A Zn atom (bonded to 5 O; to 4 O without the defect; 3.09 Å from the defect) at interstitial H (charge -1; as a hydroxyl; nearest metals Ga at 2.5 Å, Ga at 2.5 Å, Ga at 2.8 Å, Ga at 2.9 Å and In at 3.0 Å) in amorphous InGaZnO4 was studied in LAK on r²SCAN geometries (remark: such values missed their lab check; a learned potential made the glass; metals trap two of the electrons, and in HSE06 such forms are almost never as stable as charge +1; includes a lasting rearrangement of the glass), where its quadrupole coupling C_Q of ⁶⁷Zn equals 16.9 MHz.